DFT results

formula	symmetry	case	experiment	functional	remark	result
cubic BaTiO3	Pm-3m, cubic	-	band gap 3.41 eV (thermal gap from high-temperature equilibrium conductivity (above 600 C), conductivity minimum vs PO2)	HSE06	-	computed bandgap energy 3.18 eV
ZrSi3O8	R3m	on the lattice of GeSi3O8	-	revPBE	-	computed Eg (direct) 5.003 eV
InSc2N3	Cmcm, orthorhombic	-	-	PET-MAD-S 1.6 (machine-learned potential)	-	volume 13.8 Å^3/atom
MgHfSi2O7	C2	-	-	PBE	-	lowest optical phonon frequency at Γ (imaginary shown as negative) 84.70 1/cm
NaPtCoF6	P42nm, tetragonal	-	-	PBE+U	-	maximum local spin moment 2.760 μ_B
ordered Mg0.5Zn0.5O	P3m1, trigonal	-	-	PET-OMAD-S+D3(BJ) (machine-learned potential)	-	volume 11.6 Å^3/atom
B6N5P	R3	-1.2% biaxial strain in the (0001) plane	-	PBE	-	computed Eg (direct) 3.850 eV
MoSn2S3Se3	Cm	-	-	rev-vdW-DF2	-	volume 23.6 Å^3/atom
CoAgCu	P3m1, trigonal	-	-	PBEsol	not the ground state	net spin moment 0.51 μB per atom
Al2AsSb	P-4m2	on the lattice of Ga2AsSb	-	PBE	-	VRH shear modulus G 33.14 GPa; Young's modulus E in the Hill approximation 83.17 GPa; elastic modulus C11 107.3 GPa; elastic modulus C12 22.10 GPa; elastic modulus C13 41.20 GPa
ordered Ge0.5Si2.5N4	Pm, monoclinic	(001)-plane biaxial strain: -0.75%	-	PBE	-	computed Eg (direct) 4.117 eV
MgCd2Zn2O5	C2/m	-2.25% uniaxial strain along [100]	-	PBE	-	total energy per atom referenced to zero strain 2.783 meV per atom; longitudinal stress in uniaxial tension (+) or compression (−) -3.362 GPa